Simulation summary

[r2SCAN] orthorhombic YPd6Zn6 (Immm, #71): unscreened Drude plasma frequency ħω_p = 4.84 eV, minimum principal-axis bare plasma energy ħω_p,min = 4.49 eV, plasmonic quality factor −ε_1/ε_2 at 633 nm = 0.61, solar energy absorption of an opaque layer = 33 %, visible transmittance T_vis at a film thickness of 10 nm = 30 %, width of the hyperbolic region = 0.00 eV
[r2SCAN] TaCo4Au (F-43m): unscreened Drude plasma frequency ħω_p = 3.10 eV, ħω of the lowest plasmon = 17.26 eV, plasmonic quality factor −ε_1/ε_2 at 633 nm = 0.04, solar energy absorption of an opaque layer = 39 %, visible transmittance T_vis at a film thickness of 10 nm = 19 %, absorptive part ε_2 of the interband dielectric function averaged from 800 to 2500 nm = 49
[r2SCAN] trigonal Ti8Ga2C3N3 (P-3m1, #164): unscreened Drude plasma frequency ħω_p = 2.32 eV, minimum principal-axis bare plasma energy ħω_p,min = 1.62 eV, ħω of the lowest plasmon = 13.43 eV, plasmonic quality factor −ε_1/ε_2 at 633 nm = 0.15, solar energy absorption of an opaque layer = 44 %, visible transmittance T_vis at a film thickness of 10 nm = 24 %
[r2SCAN+rVV10] cubic AgPu2S4 (Fd-3m, #227): unscreened Drude plasma frequency ħω_p = 0.61 eV, ħω of the lowest plasmon = 14.97 eV, solar energy absorption of an opaque layer = 75 %, visible transmittance T_vis at a film thickness of 10 nm = 65 %, absorptive part ε_2 of the interband dielectric function averaged from 800 to 2500 nm = 3.3
[r2SCAN] Y3InN (Pm-3m): unscreened Drude plasma frequency ħω_p = 3.14 eV, ħω of the lowest plasmon = 0.71 eV, threshold photon energy ħω_ib for interband absorption = 1.07 eV, width of the transparent region above the plasmon frequency = 0.36 eV, solar energy absorption of an opaque layer = 52 %, visible transmittance T_vis at a film thickness of 10 nm = 24 %
[r2SCAN] hexagonal Sc4SnN2S (P-6m2, #187): unscreened Drude plasma frequency ħω_p = 3.46 eV, minimum principal-axis bare plasma energy ħω_p,min = 1.04 eV, ħω of the lowest plasmon = 14.56 eV, solar energy absorption of an opaque layer = 50 %, visible transmittance T_vis at a film thickness of 10 nm = 39 %, width of the hyperbolic region = 0.00 eV
[r2SCAN+rVV10] BaLaPdS3 (Cmcm): unscreened Drude plasma frequency ħω_p = 1.87 eV, minimum principal-axis bare plasma energy ħω_p,min = 1.06 eV, ħω of the lowest plasmon = 1.27 eV, width of the transparent region above the plasmon frequency = 0.05 eV, solar energy absorption of an opaque layer = 74 %, visible transmittance T_vis at a film thickness of 10 nm = 80 %
[r2SCAN] orthorhombic BaZnGa (Imm2, #44): unscreened Drude plasma frequency ħω_p = 2.57 eV, minimum principal-axis bare plasma energy ħω_p,min = 2.27 eV, ħω of the lowest plasmon = 10.68 eV, solar energy absorption of an opaque layer = 44 %, visible transmittance T_vis at a film thickness of 10 nm = 21 %, width of the hyperbolic region = 0.00 eV
[r2SCAN] ScIrAs (P-62m): unscreened Drude plasma frequency ħω_p = 2.65 eV, minimum principal-axis bare plasma energy ħω_p,min = 1.67 eV, ħω of the lowest plasmon = 20.36 eV, solar energy absorption of an opaque layer = 51 %, visible transmittance T_vis at a film thickness of 10 nm = 29 %, width of the hyperbolic region = 0.00 eV
[r2SCAN] CaAgSi (Imm2): unscreened Drude plasma frequency ħω_p = 3.28 eV, minimum principal-axis bare plasma energy ħω_p,min = 3.08 eV, ħω of the lowest plasmon = 12.26 eV, solar energy absorption of an opaque layer = 56 %, visible transmittance T_vis at a film thickness of 10 nm = 24 %, width of the hyperbolic region = 0.00 eV
[r2SCAN] Sr2PbGe2 (Cmmm): unscreened Drude plasma frequency ħω_p = 4.08 eV, minimum principal-axis bare plasma energy ħω_p,min = 3.74 eV, ħω of the lowest plasmon = 12.35 eV, solar energy absorption of an opaque layer = 51 %, visible transmittance T_vis at a film thickness of 10 nm = 37 %, width of the hyperbolic region = 0.00 eV
[r2SCAN] hexagonal Y4SiN3 (P63/mmc, #194): unscreened Drude plasma frequency ħω_p = 3.09 eV, minimum principal-axis bare plasma energy ħω_p,min = 1.32 eV, ħω of the lowest plasmon = 13.15 eV, plasmonic quality factor −ε_1/ε_2 at 633 nm = 0.23, solar energy absorption of an opaque layer = 54 %, visible transmittance T_vis at a film thickness of 10 nm = 58 %
[r2SCAN+rVV10] SnGeSb2 (R-3m): unscreened Drude plasma frequency ħω_p = 9.40 eV, minimum principal-axis bare plasma energy ħω_p,min = 9.30 eV, ħω of the lowest plasmon = 5.22 eV, plasmonic quality factor −ε_1/ε_2 at 633 nm = 2.0, solar energy absorption of an opaque layer = 12 %, visible transmittance T_vis at a film thickness of 10 nm = 14 %
[r2SCAN] tetragonal HfZr3Ag2 (P4mm, #99): unscreened Drude plasma frequency ħω_p = 3.56 eV, ħω of the lowest plasmon = 13.22 eV, solar energy absorption of an opaque layer = 42 %, visible transmittance T_vis at a film thickness of 10 nm = 19 %, width of the hyperbolic region = 0.00 eV, absorptive part ε_2 of the interband dielectric function averaged from 800 to 2500 nm = 34
[r2SCAN+rVV10] orthorhombic BaNiSb2 (Fmm2, #42): unscreened Drude plasma frequency ħω_p = 3.35 eV, minimum principal-axis bare plasma energy ħω_p,min = 1.04 eV, ħω of the lowest plasmon = 12.01 eV, plasmonic quality factor −ε_1/ε_2 at 633 nm = 0.26, solar energy absorption of an opaque layer = 50 %, visible transmittance T_vis at a film thickness of 10 nm = 41 %
[r2SCAN] tetragonal MgCu5Ge2 (P4/mmm, #123): unscreened Drude plasma frequency ħω_p = 5.98 eV, minimum principal-axis bare plasma energy ħω_p,min = 5.78 eV, ħω of the lowest plasmon = 15.14 eV, solar energy absorption of an opaque layer = 36 %, visible transmittance T_vis at a film thickness of 10 nm = 16 %, width of the hyperbolic region = 0.00 eV